[r2SCAN] P at the Σ11 (113)[1-10] symmetric tilt grain boundary in fcc Ir, one solute atom per 0.86 nm² (remark: not checked against measurements): E_seg^FS (substitutional site in bulk Ir → most stable site on either fracture surface, negative = bound) = -4.02 eV